Calculated properties

1. baddeleyite-type hafnium oxide, Pd-on-Hf substitution (Pd_Hf), charge -3, spin 1/2, about C1 symmetry, nucleus: Pd with 4 O at 2.09 to 2.26 Å, part of the defect and with the most spin: DD-PBE0 on HSE06 geometries (remark: transition-metal guests' couplings missed their lab check; the orbital term is left out, and may be large) Fermi contact hyperfine coupling of ¹⁰⁵Pd 139 MHz, ¹⁰⁵Pd axial hyperfine constant b (with A∥ = a + 2b) 43.9 MHz